Calculated properties

According to MACE-MPA-0 (machine-learned potential), PbHfSr2O6 (#83) has a formation energy per atom of -2.7 eV per atom.
At the GGA-PBE level, Bi4Co6Li (#187) (remark: doubtful: the average over energy may be far from the value at the Fermi level itself, and can even change the other way) shows a density of states within about 0.4 eV of the Fermi energy of 1.026 states/eV per atom.